DFT results

At the PET-OMat-S (machine-learned potential) level, YTaP<sub>2</sub>Cl<sub>2</sub> (#166) shows a formation energy of -0.65 eV/atom.